HgCd2Te3 [Imm2], (100) surface plane, 9.2 Å thick layer; MS-B86bl; electron affinity 3.9 eV
AuSnSbTe3 [P21/m], (010) surface, 8.6 Å film; r2SCAN; electron affinity 4.1 eV
weissbergite (TlSbS2) [P-1], (001) surface, 11.2 Å film; r²SCAN+SOC; electron affinity 3.5 eV
BiMnSe2Br [Pnma], (001) surface plane, 12.7 Å thick layer; HSE06 (remark: not the ground state); electron affinity 3.8 eV
InCaO2Cl [C2/m], (100) surface plane, 21.6 Å thick layer; vdW-DF-cx; electron affinity 4.5 eV
Bi3SbS6 [Cmc21], (100) surface plane, 10.9 Å thick layer; HSE06 (remark: doubtful: the cells may differ in a second way, such as a distortion that only some of them made, so their differences needn't come from the stated change); electron affinity 3.3 eV
In2HfO5, (001) film, about 11 Å thick (on the ordered crystal's own axes); vdW-DF; electron affinity 4.1 eV
fluorite-type radium difluoride, (110) surface plane, 9.0 Å thick layer; r2SCAN; electron affinity 0.6 eV
ordered InAs0.2Sb0.8 [I-4], (100) surface plane, 20.3 Å thick layer; r²SCAN+D4; electron affinity 3.7 eV
NaO (disodium peroxide) [Immm], (010) surface plane, 9.7 Å thick layer; PBEsol; electron affinity 2.1 eV
GdTe2 (gadolinium ditelluride) [P4/nmm], (100) surface plane, 8.8 Å thick layer; PBEsol; electron affinity 4.6 eV
SrSbO2Cl [P21/m], (010) surface plane, 6.2 Å thick layer; SCAN+rVV10; electron affinity 1.8 eV
K2Ti2O5 (potassium dititanate) [C2/m], (010) surface plane, 7.5 Å thick layer; vdW-DF3-opt1; electron affinity 1.9 eV
AlIn3ScN5 [Imm2], (100) surface plane, 6.9 Å thick layer; r2SCAN; electron affinity 4.2 eV
WMg3O6 [P21/c], (001) surface plane, 11.3 Å thick layer; r2SCAN; electron affinity 2.6 eV
HgCu2GeSTe3 [Cm], (010) surface plane, 12.7 Å thick layer; r2SCAN; electron affinity 4.8 eV
rhombohedral CuScO2, (11-20) surface plane, 6.4 Å thick layer; HISS; electron affinity 1.4 eV
CoCl3 (cobaltic chloride) [C2/m], sheet, N = 2 layers; HLE17; electron affinity 7.3 eV
B-Ta2O5 [C2/c], (001) surface, 8.0 Å film; HSE06; electron affinity 5.0 eV [expt.: Ta2O5 (phase not stated): electron affinity 3.3 eV]
GaInNSb [Pmn21], (100) surface plane, 5.7 Å thick layer; r²SCAN+SOC; electron affinity 4.3 eV
AlGa2AsTe3 [Cm], (010) surface plane, 4.1 Å thick layer; HSE03; electron affinity 3.5 eV
Ca2SrN2 [P-3m1], (11-20) surface plane, 7.9 Å thick layer; r²SCAN+rVV10; electron affinity 2.0 eV
Ta4SiSe8 [F-43m], (001) surface plane, 10.3 Å thick layer; r²SCAN+SOC; electron affinity 4.2 eV
Al4P2AsSb [P3m1], (11-20) surface, 4.0 Å film; r²SCAN+rVV10; electron affinity 3.7 eV